* rutile TiO₂, epitaxial (111) film, misfit strain +2%, C2 symmetry, a ≤ b in the ideal rutile setting: PBEsol on r2SCAN+rVV10 geometries (remark: not checked against measurements; functionals give different space groups) average a-axis dynamical effective charge of titanium 5.91 e, average Born dynamical charge of Ti along b 5.91 e, mean titanium Born dynamical charge along c 7.56 e, average a-axis dynamical effective charge of oxygen -2.95 e, average Born dynamical charge of O along b -2.95 e, mean oxygen Born dynamical charge along c -3.78 e
* perovskite SrTiO3 with 2 La for Sr and 1 Sr vacancy in 4 formula units, lowest arrangement found, stress-free, space group Amm2, pseudocubic axes a ≤ b ≤ c: PBEsol on r2SCAN+rVV10 geometries (remark: not checked against measurements) average a-axis dynamical effective charge of titanium 6.93 e, average Born dynamical charge of Ti along b 6.78 e, mean titanium Born dynamical charge along c 7.03 e, average a-axis dynamical effective charge of oxygen -3.22 e, average Born dynamical charge of O along b -3.22 e, mean oxygen Born dynamical charge along c -3.21 e